Simulation summary

* thermal atomic layer deposition of CoSi<sub>2</sub> from Co<sub>2</sub>(CO)<sub>8</sub> followed by Si<sub>2</sub>H<sub>6</sub> on the Si-terminated CoSi<sub>2</sub>(111) surface, doses: 10 Pa for 2 s then 100 Pa for 10 s, with 5 s purges: a mean-field microkinetic model on optB88-vdW//rev-vdW-DF2 (worse than guessing on published processes) (remark: this model missed its lab check; growth from the precursor alone may be false; the model has no sink for the precursor's carbon, so any that stays limits growth; no growth of CoSi2, with solid SiC favoured; that may be false, as this functional puts deposition too far uphill) net Co growth per cycle (100 °C) 0.00 atoms/nm², net Si growth per cycle (100 °C) 0.00 atoms/nm², net Co growth per cycle (200 °C) 0.00 atoms/nm², net Si growth per cycle (200 °C) 0.00 atoms/nm²
* thermal ALD of CoSi on Co/Si-terminated CoSi(100) from Co(CO)3(NO), then SiCl4, then H2, doses: 10 Pa for 2 s then 100 Pa for 10 s then 100 Pa for 10 s, with 5 s purges: a mean-field microkinetic model on RPBE//rev-vdW-DF2 (worse than guessing on published processes) (remark: this model missed its lab check; growth from the precursor alone may be false; the model has no sink for the precursor's carbon, so any that stays limits growth; saturation is unsure, as dense layers rebuild the surface; self-limited growth, off the film's composition) net Co growth per cycle (300 °C) 2.1 atoms/nm², net Si growth per cycle (300 °C) 0.00 atoms/nm², net Co growth per cycle (400 °C) 2.1 atoms/nm², net Si growth per cycle (400 °C) 0.00 atoms/nm²